crystal & space group & case & theory & remark & surface energy per unit area [J m-2] \\
\hline
Hf$_{3}$Nb$_{2}$Ga$_{3}$ intermetallic & P6$_{3}$/mcm & (11-20) face & DFT-r2SCAN & - & 2.43 \\
Rh4InAs3 & Pm & (102) surface & DFT-r2SCAN & - & 1.27 \\
rocksaline MgMoN$_{2}$ & - & (0001) face & DFT-r2SCAN & may be polar & 3.79 \\
FeCuAl intermetallic & P4/nmm & (001) face & DFT-r2SCAN & - & 1.83 \\